amorphous InGaZnO4 of low density (5.53 g/cm³), In atom (bonded to 5 O; 3.27 Å from the defect) at an O vacancy (charge 0; the missing O was bonded to 2 In and 2 Ga; nearest metals Ga at 1.7 Å, In at 1.8 Å, In at 2.4 Å, Ga at 2.5 Å and In at 3.3 Å)
functional: r²SCAN
remark: not checked against measurements; a learned potential made the glass; with the core hole its sign may differ
initial-state In 1s core-level shift (CLS) from the mean In binding energy in the defect-free film: -0.01 eV
initial-state contribution to the In 1s binding energy shift, referenced to the same atom with no defect present: 0.05 eV